compound, case, method, remark, stretched Si-Cl bond length in the TS geometry (bond breaking) [Å], "imaginary frequency of the transition state (magnitude, rigid slab) [cm^-1]", net charge on the adsorbate at the saddle point (Bader partitioning) [e], change in forward activation energy on including zero-point energy [eV]
"SiCl4* → SiCl3* + Cl* on I-precovered, Si-terminated TaSi2(10-12) (6.5 I/nm²)", surface cell area 1.53 nm², rev-vdW-DF2, "the barrier may be too high, as the path starts above the reactants' lowest state; the surface itself rearranges; the layer rearranges into a higher form than its reference, and a lower one may exist; the search may have missed a lower arrangement of the layer; DFT didn't follow the whole path", 2.13, 108, -0.29, -0.02